Computed values

Fe5Ni2 (space group C2/m) by TM → mean density of states in a window of roughly ±0.2 eV centred on E_F 0.867 states/eV per atom, spin polarization ratio near the Fermi energy -48.08 %, highest spin moment of any atom 2.648 μB
NbIr2Cu3Al2 (space group P3m1) by rSCAN → mean density of states in a window of roughly ±0.2 eV centred on E_F 0.490 states/eV per atom
In3Au2Co2Sb3 (space group P3m1) by DFT-PBEsol → mean density of states in a window of roughly ±0.2 eV centred on E_F 0.565 states/eV per atom, Voigt–Reuss–Hill shear modulus 26.23 GPa, polycrystalline Young's modulus (Hill) 72.03 GPa, elastic constant C11 128.9 GPa, elastic constant C12 88.01 GPa, elastic constant C13 73.14 GPa
Pt5CuAl4 (space group P4/mmm) by PBEsol+SOC → mean density of states in a window of roughly ±0.2 eV centred on E_F 0.264 states/eV per atom
Nb (space group Im-3m), -1% [001] uniaxial strain by LAK → mean density of states in a window of roughly ±0.2 eV centred on E_F 1.518 states/eV per atom, average v_F 5.517 10⁵ m/s, strain-induced change in total energy 1.027 meV atom⁻¹, uniaxial stress σ (positive in tension) -1.486 GPa
BaHg2BiSb (space group P21/m) by DFT-PBEsol → mean density of states in a window of roughly ±0.2 eV centred on E_F 0.372 states/eV per atom
Y3Ga2SnGe (space group Cm) by DFT (r2SCAN) → mean density of states in a window of roughly ±0.2 eV centred on E_F 0.542 states/eV per atom
CuSiP2 (space group I-42d), -2.4% uniaxial strain along [100] by SG4 → mean density of states in a window of roughly ±0.2 eV centred on E_F 0.501 states/eV per atom, strain-induced change in total energy -0.929 meV atom⁻¹, uniaxial stress σ (positive in tension) 0.394 GPa